First-principles data

| crystal | symmetry | system | method | remark | result |
|---|---|---|---|---|---|
| FePTe | P21/c | (001) face, 11.0 Å film | LDA | doubtful: it includes the strain energy of another functional's geometry | surface energy 1.35 J/m2 |
| Na2TaBiO6 | R3 | Ti_Bi, 1 in 4 | HSE06 | doubtful | net spin moment of the cell 0.500 μB; largest spin moment on one atom 0.061 μB |
| Cs2PdH6 | Fm-3m | - | HSE06 | - | energy of formation -0.27 eV/atom |
| Hf2Si | I4/mcm | As_Si, 1 in 8 | r²SCAN | - | lattice constant a 6.549 Å; lattice constant c 5.193 Å; mean distance from the doped site to its 10 nearest neighbours 2.778 Å; change in volume per atom 0.189 % |
| LaZrNi2Ge2 | P-3m1 | neutral Ni_La, 24-atom cell | optPBE-vdW | - | density of states within about 0.4 eV of the Fermi level 0.584 states/eV per atom |
| Ca3Cu2Ga9 | C2/m | - | r²SCAN | - | lattice constant a 13.19 Å; lattice constant b 9.538 Å; lattice constant c 4.261 Å |
| DyTaO4 | P2/c | (010) face, 5.4 Å film | EV93 | not the ground state | electron affinity 5.21 eV |
| CoGaGe | - | (110)-oriented slab, about 10 Å thick (on the ordered crystal's own axes), with Mn for the outermost Co | LDA | - | density of states within about 0.2 eV of the Fermi level 0.635 states/eV per atom; spin polarisation near the Fermi level -1.26 %; largest spin moment on one atom 2.840 μB |